Computed values

Crystal, Space group, Theory, Plasma frequency [eV], Rms Fermi velocity [×10⁵ m/s], Resistivity times mean free path [×10⁻¹⁶ Ω m²], Lowest plasma frequency [eV], Highest plasma frequency [eV], Resistivity times mean free path along best axis [×10⁻¹⁶ Ω m²]
Mg2Rh2Ge, P4/mbm, r²SCAN, 4.74, 5.30, 13.2, 3.77, 6.24, 8.23